Simulation summary

SiO₂ (space group R3̄) by DFT-r2SCAN → highest polar LO phonon frequency 1236 cm⁻¹